Computed values

## LaGaSe2 (Pmn21)
HSE06 results
remark: without LO-TO splitting
maximum zone-center phonon frequency (no LO-TO splitting): 236 1/cm

## Co-Ga-Al compound Co$_3$Ga$_2$Al (P4/mmm, no. 123)
PET-OMat-S (machine-learned potential) results
remark: without LO-TO splitting
maximum zone-center phonon frequency (no LO-TO splitting): 348 1/cm

## calcium nickel fluoride (CaNiF$_6$) (R$\bar{3}$, no. 148)
PBEsol results
remark: without LO-TO splitting
maximum zone-center phonon frequency (no LO-TO splitting): 625 1/cm

## H$_4$IN phase III
rVV10 results
remark: without LO-TO splitting
maximum zone-center phonon frequency (no LO-TO splitting): 3125 1/cm

## Ag$_2$CdGeSSeTe$_2$ (Cm, no. 8)
PBEsol results
remark: without LO-TO splitting
maximum zone-center phonon frequency (no LO-TO splitting): 315 1/cm

## AgCaNaS$_4$Sn (I$\bar{4}$, no. 82)
r2SCAN results
remark: without LO-TO splitting
maximum zone-center phonon frequency (no LO-TO splitting): 337 1/cm

## Ge2BO3Br (P321)
PBEsol results
remark: without LO-TO splitting
maximum zone-center phonon frequency (no LO-TO splitting): 1195 1/cm

## platinum palladium silicide (Pt$_3$PdSi$_2$) (C222, no. 21)
PET-MAD-S 1.6 (machine-learned potential) results
remark: doubtful; without LO-TO splitting
maximum zone-center phonon frequency (no LO-TO splitting): 396 1/cm